DFT results

Q: What does PBEsol+SOC give for a (0001) surface slab of zinc metal (Zn) (about 7 Å thick, with Ag for the outermost Zn)?
A: The electron work function is 4.89 eV.